reconstructed amorphous SiO2 with free OH, plus 0.7 HCl per nm², recoil ejection of Cl from the surface, 1.45 nm² slab at 0 K, Cl launched along the outward normal from 0.33 Å below the top atom, 1 bond to substrate Si | DFT-r2SCAN (remark: a learned potential made the glass) | Cl–Si internuclear separation for the bond holding it to the surface before the recoil is applied 2.02 Å | net atomic charge from Bader analysis of the Cl atom about to be kicked -0.75 e | average net atomic charge (Bader) per Si atom bonded to it before the recoil is applied 3.15 e
reaction Pt(MeCp)* + O* → Pt(cyclo[C(CH2)CHCHCHCH])* + OH* on Pt(111) | optB88-vdW//rev-vdW-DF2 (remark: the same calculation in rev-vdW-DF2 missed its lab check; the barrier may be too low, as DFT didn't follow the whole path) | transition-state energy relative to the separately adsorbed reactants 1.06 eV